Simulation summary

anatase TiO₂:La (2 La replacing Ti, 1 O vacancy, 16-formula-unit cell), lowest arrangement found, stress-free, space group Pm, the ideal anatase cell's axes a ≤ b / DFT-LDA (remark: the same calculation in PBEsol on the r2SCAN+rVV10 structure missed its lab check; the anatase cell is partly reconstructed; functionals give different space groups) / clamped-ion permittivity ε_∞,a 6.51 / ε^∞_bb 6.11 / ε_∞ along c 5.83
perovskite-phase SrTiO₃, (110) film at +3% biaxial strain, space group Cc, pseudocubic axes a ≤ b / DFT-LDA (remark: the same calculation in PBEsol on the r2SCAN+rVV10 structure missed its lab check) / clamped-ion permittivity ε_∞,a 6.06 / ε^∞_bb 6.06 / ε_∞ along c 5.73
perovskite-phase SrSnO₃, (001) film at -2% biaxial strain, space group P21/m, pseudocubic axes a ≤ b / DFT (PBEsol) (remark: the same calculation in PBEsol on the r2SCAN+rVV10 structure missed its lab check) / clamped-ion permittivity ε_∞,a 4.38 / ε^∞_bb 4.37 / ε_∞ along c 4.46
Sr₃Ti₂O₇:Zr (Ruddlesden-Popper structure, 2 Zr in place of Ti per 2 f.u.), lowest arrangement found, stress-free, space group P21, the ideal Ruddlesden-Popper cell's axes a ≤ b / DFT-LDA (remark: the same calculation in PBEsol on the r2SCAN+rVV10 structure missed its lab check) / clamped-ion permittivity ε_∞,a 4.89 / ε^∞_bb 4.89 / ε_∞ along c 4.77
rutile TiO2 with 1 Al for Ti and 1 interstitial H in 8 formula units, lowest arrangement found, (110) film clamped to the lattice of RuO2, space group P1, the ideal rutile cell's axes a ≤ b / PBEsol on r²SCAN+rVV10 geometries (remark: this method missed its lab check) / clamped-ion permittivity ε_∞,a 6.59 / ε^∞_bb 6.69 / ε_∞ along c 7.23
anatase-phase TiO₂ in which 1 Y and 1 V replace Ti atoms in a cell of 8 formula units, lowest arrangement found, stress-free, space group Cm, the ideal anatase cell's axes a ≤ b / PBEsol on r²SCAN+rVV10 geometries (remark: this method missed its lab check; functionals give different space groups) / clamped-ion permittivity ε_∞,a 6.57 / ε^∞_bb 6.23 / ε_∞ along c 5.49
anatase cell of 8 TiO₂ units with 6 of its titanium atoms replaced by tin, one quasi-random cell, stress-free, space group C2/m, the ideal anatase cell's axes a ≤ b / DFT-LDA (remark: the same calculation in PBEsol on the r2SCAN+rVV10 structure missed its lab check) / clamped-ion permittivity ε_∞,a 4.55 / ε^∞_bb 4.48 / ε_∞ along c 4.57
TiO₂ with a rutile-type crystal structure, (101) film at +3% biaxial strain, space group P1, the ideal rutile cell's axes / DFT-LDA (remark: the same calculation in PBEsol on the r2SCAN+rVV10 structure missed its lab check) / clamped-ion permittivity ε_∞,a 6.85 / ε^∞_bb 6.94 / ε_∞ along c 8.74
perovskite-phase SrTiO₃, (001) film clamped to the lattice of BaSnO3, space group Ima2, pseudocubic axes a ≤ b / DFT-LDA (remark: the same calculation in PBEsol on the r2SCAN+rVV10 structure missed its lab check) / clamped-ion permittivity ε_∞,a 5.07 / ε^∞_bb 5.07 / ε_∞ along c 5.54
anatase cell of 8 TiO₂ units with 3 of its titanium atoms replaced by tin, one quasi-random cell, stress-free, space group P2, the ideal anatase cell's axes a ≤ b / DFT-LDA (remark: the same calculation in PBEsol on the r2SCAN+rVV10 structure missed its lab check) / clamped-ion permittivity ε_∞,a 5.46 / ε^∞_bb 5.46 / ε_∞ along c 5.32
Ba-substituted perovskite SrTiO₃ (4 Ba on Sr sites per 8 formula units), one quasi-random cell, (110) film at +2% biaxial strain, space group Cc, pseudocubic axes a ≤ b / PBEsol on r²SCAN+rVV10 geometries (remark: this method missed its lab check; for one orientation of the dopants) / clamped-ion permittivity ε_∞,a 5.90 / ε^∞_bb 5.90 / ε_∞ along c 5.62
perovskite CaHfO3, (111) film at -2% biaxial strain, space group P21/c, pseudocubic axes a ≤ b ≤ c / PBEsol on r²SCAN+rVV10 geometries (remark: this method missed its lab check) / clamped-ion permittivity ε_∞,a 4.39 / ε^∞_bb 4.48 / ε_∞ along c 4.48
TiO₂ in the rutile structure with Ti partially replaced by Ga and Ta (1 and 1, respectively, in 16 formula units), lowest arrangement found, stress-free, space group Fmmm, the ideal rutile cell's axes a ≤ b / DFT (PBEsol) (remark: the same calculation in PBEsol on the r2SCAN+rVV10 structure missed its lab check; its symmetry isn't settled) / clamped-ion permittivity ε_∞,a 6.98 / ε^∞_bb 6.98 / ε_∞ along c 8.32
TiO₂ in the rutile structure with Ti partially replaced by Mg and Ta (1 and 2, respectively, in 16 formula units), lowest arrangement found, stress-free, space group Cm, the ideal rutile cell's axes a ≤ b / PBEsol on r²SCAN+rVV10 geometries (remark: this method missed its lab check; the rutile cell can't hold a distortion that may lower it) / clamped-ion permittivity ε_∞,a 6.76 / ε^∞_bb 6.76 / ε_∞ along c 8.02
Hf-substituted perovskite SrTiO₃ (1 Hf on Ti sites per 4 formula units), (001) film clamped to the lattice of LaNiO3, space group P4, pseudocubic axes a ≤ b / PBEsol on r²SCAN+rVV10 geometries (remark: this method missed its lab check; for one orientation of the dopants) / clamped-ion permittivity ε_∞,a 5.68 / ε^∞_bb 5.68 / ε_∞ along c 5.26
rutile TiO2, (110) film strained 25% of the way to the lattice of RuO2, space group Cmm2, the ideal rutile cell's axes a ≤ b / DFT (PBEsol) (remark: the same calculation in PBEsol on the r2SCAN+rVV10 structure missed its lab check; its symmetry isn't settled) / clamped-ion permittivity ε_∞,a 7.42 / ε^∞_bb 7.42 / ε_∞ along c 8.66
TiO₂ in the rutile structure with Ti partially replaced by Be and W (1 and 1, respectively, in 8 formula units), lowest arrangement found, stress-free, space group P1, the ideal rutile cell's axes a ≤ b / DFT (PBEsol) (remark: the same calculation in PBEsol on the r2SCAN+rVV10 structure missed its lab check; the rutile cell is partly reconstructed) / clamped-ion permittivity ε_∞,a 6.35 / ε^∞_bb 6.38 / ε_∞ along c 6.78
perovskite-phase SrTiO₃, (001) film clamped to the lattice of CaRuO3, space group I4cm, pseudocubic axes a ≤ b / PBEsol on r²SCAN+rVV10 geometries (remark: this method missed its lab check) / clamped-ion permittivity ε_∞,a 6.23 / ε^∞_bb 6.23 / ε_∞ along c 5.74
anatase TiO2 with 1 Sn for Ti in 8 formula units, (101) film at -2% biaxial strain, space group Cm, the ideal anatase cell's axes / r²SCAN+rVV10 (remark: not checked against measurements; from finite fields, so perhaps 2-3% low) / clamped-ion permittivity ε_∞,a 5.54 / ε^∞_bb 5.83 / ε_∞ along c 5.27
perovskite-phase CdTiO₃, stress-free, space group Pna21, pseudocubic axes a ≤ b ≤ c / PBEsol on r²SCAN+rVV10 geometries (remark: this method missed its lab check) / clamped-ion permittivity ε_∞,a 7.22 / ε^∞_bb 7.22 / ε_∞ along c 6.98
Ba-substituted perovskite SrHfO₃ (2 Ba on Sr sites per 8 formula units), one quasi-random cell, stress-free, space group P21/m, pseudocubic axes a ≤ b ≤ c / PBEsol on r²SCAN+rVV10 geometries (remark: this method missed its lab check) / clamped-ion permittivity ε_∞,a 4.50 / ε^∞_bb 4.50 / ε_∞ along c 4.55
perovskite-phase PbTiO₃, stress-free, space group P4mm, pseudocubic axes a ≤ b ≤ c / DFT-LDA (remark: the same calculation in PBEsol on the r2SCAN+rVV10 structure missed its lab check; functionals give different forms of the perovskite cell) / clamped-ion permittivity ε_∞,a 7.66 / ε^∞_bb 7.66 / ε_∞ along c 7.11
rutile TiO2 with 1 Al for Ti and 1 Ta for Ti in 8 formula units, lowest arrangement found, (110) film at -2% biaxial strain, space group Cm, the ideal rutile cell's axes a ≤ b / PBEsol on r²SCAN+rVV10 geometries (remark: this method missed its lab check; for one orientation of the dopants) / clamped-ion permittivity ε_∞,a 6.24 / ε^∞_bb 6.24 / ε_∞ along c 7.28
rocksalt MgO with 8 Mg replaced by Ca in a supercell of 16 formula units, one quasi-random cell, stress-free, space group P1, pseudocubic axes a ≤ b ≤ c / PBEsol on r²SCAN+rVV10 geometries (remark: this method missed its lab check) / clamped-ion permittivity ε_∞,a 3.65 / ε^∞_bb 3.66 / ε_∞ along c 3.66